Computed values

NiTc2O8 (space group P-3), element: Li by r2SCAN+U -> Li intercalation capacity 69 mAh/g
trigonal KFeMo2O8 (space group P-3m1, no. 164), element: Li by derived from the filling of voids (a learned potential's choice of filling) -> Li intercalation capacity 64 mAh/g